Simulation summary

## bare (-111) surface of monoclinic HfO₂, surface Hf atom (bonded to 6 O, and to F of the adsorbate; 1.2 Å below the adsorbate-free surface's top heavy atom) beside reacted hexafluoroacetylacetone (enol) (split into C5HF6O2 (on Hf) and H (on O)), adsorption density 0.76 nm⁻²
HSE06 ΔSCF on r²SCAN+rVV10 geometries results
remark: its lab check passed, but had no case like this; its calibration, in a metal, may not carry over; other products may be lower; less sure for a transition metal in a compound
EB(Hf 4f7/2) (adsorbate-free surface E_vac = 0, calibrated to one experimental line): 21.85 eV